HSE06 on r2SCAN+rVV10 geometries run on periodic (001) heterostructure of rutile-structured TiO2 and SiO2, 3 and 3 cation planes in turn, stress-free, space group Amm2 (remark: not checked against measurements) finished: calculated band gap = 3.34 eV
HSE06 on r2SCAN geometries run on amorphous mixed oxide of indium, gallium and zinc in the atomic proportions 2:1:2, O atom (bonded to 2 In and 2 Zn at 1.98 to 2.63 Å), pristine structure from quench run 2 (remark: such values missed their lab check; a learned potential made the glass) finished: quadrupole coupling C_Q of ¹⁷O = 3.52 MHz
r2SCAN+rVV10//rev-vdW-DF2 run on Mo(CO)6 on Mo(321) (remark: the same calculation in rev-vdW-DF2 missed its lab check; some starts fell apart, so it may be short-lived) finished: adsorption energy (negative if bound) = -5.97 eV, formation energy (against Mo(s), CH4(g), H2O(g) and H2(g)) = 7.20 eV
hybrid DFT (HSE06) run on ordered PtCd0.5Zn0.5 (space group P4/mmm, tetragonal) (remark: not checked against measurements) finished: product ρλ of resistivity and mean free path (constant mean free path, along a) = 13.9 ×10⁻¹⁶ Ω m², product ρλ of resistivity and mean free path (constant mean free path, along c) = 9.41 ×10⁻¹⁶ Ω m², product ρλ of resistivity and mean free path (constant mean free path, averaged over directions) = 12.0 ×10⁻¹⁶ Ω m²